Calculated properties

According to r²SCAN+rVV10, MoSTe (P3m1, trigonal) has a density of states within about 0.4 eV of the Fermi energy of 0.091 states/eV per atom.
According to PBE, Ba3Sn2RuO9 (P-3m1, trigonal) (remark: doubtful) has a density of states within about 0.4 eV of the Fermi energy of 0.247 states/eV per atom and an electron spin polarization in an energy window around EF of -85.61 %.